In₂AlGa₂P₃S₃ (space group No. 25)
functional: LDA
remark: doubtful: it includes the strain energy of another functional's geometry
energy of mixing from In2Ga3P3S3 and In2Al3P3S3 in the Pmm2 structure: 11.01 meV/atom